Calculated properties

Within DFT-PBEsol, a (100) slab of TiPt8 (about 8 Å thick) is found to have a work function of 5.4 eV. a (1 1 0)-oriented TiNiGe half-Heusler surface (5.9 Å film) was studied in hybrid DFT (HSE06) (remark: doubtful), where its work function equals 4.2 eV. a (1 1 0)-oriented IrGeP surface (Pmn21) (10.1 Å film) was studied in GAM, where its work function equals 4.7 eV. Within DFT (r2SCAN), a (1 0 0)-oriented Sr3BiS4 surface (I4/mmm) (9.0 Å film) (remark: doubtful) is found to have a work function of 2.6 eV. Within DFT (LDA), a (1 0 0)-oriented Ag2Zn3Ga2 surface (C2/m) (13.0 Å film) is found to have a work function of 4.6 eV. Within hybrid DFT (HSE06), the (10-10) surface of LaY2In6 (P6/mmm) (14.7 Å film) is found to have a work function of 4.1 eV. Within BEEF-vdW, the (001) surface of Sc4AsSe4 (I4/m) (8.1 Å film) is found to have a work function of 4.0 eV. A (101) film of Ti3Mo2Zn (about 9 Å thick ({310} on the underlying cubic axes)) was studied in vdW-DF-cx, where its work function equals 2.9 eV. Within hybrid DFT (HSE06), a (1 0 0)-oriented Sr2Pt4Si3 surface (I-4m2) (8.3 Å film) is found to have a work function of 3.8 eV. A (001) film of Fe3Pt2 (about 9 Å thick ({100} on the underlying cubic axes), with Ru for the outermost Fe) was studied in DFT (LDA), where its work function equals 5.6 eV. a (10-10)-oriented ZrPdSn surface (P63/mmc) (12.1 Å film) was studied in vdW-DF, where its work function equals 4.5 eV. Within DFT-PBEsol, a (1 0 1)-oriented RhNi2Zn3 surface (P4/mmm) (11.0 Å film) is found to have a work function of 4.5 eV. A (100) slab of CaPd4In2 (about 12 Å thick (on the ordered crystal's own axes), with Sr for the outermost Ca) was studied in DFT (r2SCAN), where its work function equals 3.5 eV. A sheet of CoSe2 (P-3m1) (2 layers) was studied in DFT (LDA), where its work function equals 5.5 eV. Within hybrid DFT (HSE06), a (11-20)-oriented Mg6Y2Zr surface (P6/mmm) (8.9 Å film) is found to have a work function of 3.7 eV. a (0 0 1)-oriented YbNiGa surface (Pnma) (7.3 Å film) was studied in HSEsol, where its work function equals 2.6 eV.